{"compound": "Au4In (1 0 0)", "space_group": "I4/m, #87", "system": "slab thickness = 13.2 Å", "method": "PET-OMat-S (machine-learned potential)", "surface energy σ [J m-2]": 0.70}
{"compound": "Sc5Bi4Te", "space_group": "I4/m", "system": "(110) surface, 13.2 Å film", "method": "DFT-PBEsol", "surface energy σ [J m-2]": 0.85}
{"compound": "CoAlF6", "space_group": "R-3", "system": "(10-10) surface, 7.2 Å film", "method": "r2SCAN+rVV10", "remark": "doubtful: it includes the strain energy of another functional's geometry", "surface energy σ [J m-2]": 0.70}
{"compound": "CsHg2InSe4 (1 0 0)", "space_group": "I222, #23", "system": "slab thickness = 13.7 Å", "method": "DFT-r2SCAN", "surface energy σ [J m-2]": 0.34}